Computed values

crystal, space group, case, functional, remark, result
4H-carborundum, -, "nearest-neighbor Vac_Si–O_C pair, 4H, charge state +1, S = 3/2, hexagonal C and quasi-cubic Si sites, approximately Cs symmetry", r2SCAN on HSE06 geometries, a state with opposed spins is lower; not HSE06's ground state, net spin on all the C atoms 2.83 electrons; net spin on all the O atoms 0.02 electrons; net spin on all the Si atoms 0.15 electrons
β-trisilicon tetranitride, P6_3/m, "nearest-neighbor C_Si–C_Si pair, -1 charge state, S = 1/2, symmetry close to C1", PBEsol on HSE06 geometries, this charge is never the stable one, net spin on all the C atoms 0.59 electrons; net spin on all the N atoms 0.26 electrons; net spin on all the Si atoms 0.14 electrons
diamond (carbon), -, "nearest-neighbor H_i–N_C pair, charge state +1, total spin 1/2, approximate point group C3v", r2SCAN on HSE06 geometries, -, net spin on all the C atoms 0.65 electrons; net spin on all the H atoms 0.13 electrons; net spin on all the N atoms 0.22 electrons
alpha-quartz SiO2, P3221, "C on Si's site next to C on Si's site, charge +1, spin 1/2, about C1 symmetry", HSE06, -, net spin on all the C atoms 0.00 electrons; net spin on all the O atoms 1.00 electrons; net spin on all the Si atoms 0.00 electrons